First-principles data

| formula | space group | case | functional | result | expt. |
|---|---|---|---|---|---|
| Al2LiO2N | Cmc21, No. 36 | - | an optimally tuned hybrid (PBE-based) | calculated difference between the minimum direct gap and the fundamental gap with the optimally tuned hybrid functional 0.00 eV; tuned short-range Fock exchange fraction α 31.4 %; Wannier spread Ω of the orbital used for tuning 1.24 Å² | - |
| Nb2S(001) slab | P4/nmm, No. 129 | slab: large | RPBE | hydrogen adsorption energy calculated with the RPBE functional 0.63 eV | - |
| NiZnBa2O5 | Pmc21, No. 26 | - | r2SCAN+U | first-step weight loss due to O2 release 3.3 % | - |
| TiFe2Ca4KSbO11 | P21, No. 4 | - | r²SCAN | bulk modulus B 64 GPa | - |
| SrTa2O6 | P-31m | - | HSE06 | εs 16.3 | SrTa2O6 (phase not stated): static permittivity = 110 |
| TmPS | Pnma, No. 62 | - | r2SCAN+rVV10 | shear modulus 64 GPa; E 157 GPa | - |
| Mg3Al2Ge3P8 | P-4 | - | derived from HSE06, and from the study of doping limits (r2SCAN, against HSE06's band edges) | doping-limit window width 0.28 eV | - |
| Ni8Cu | Immm | - | r²SCAN | max. atomic moment 0.79 μ_B; magnetization 0.69 T; absolute DOS spin polarization at EF 74 %; energy gain of the FM state over the most stable alternative spin configuration 56 meV per magnetic atom | - |
| Lu4GeC2 | R-3m | - | r2SCAN+D4 | cell volume per atom 19.4 Å³ per atom | - |
| TaReO6 | Cmme | - | r²SCAN | density ρ 4.59 g/cc; E_hull (compound itself excluded from the hull) 59 meV per atom; E_coh per atom 6.28 eV per atom | - |
| ZrScC | R3, No. 146 | - | r²SCAN | magnetic moment per atom 0.00 μB per atom | - |
| AgNb3VS8 | R3m | - | r2SCAN+rVV10 | density ρ 4.77 g/cc; E_hull (compound itself excluded from the hull) 46 meV per atom; E_coh per atom 5.17 eV per atom; DOS at the Fermi level 0.36 per eV per atom | - |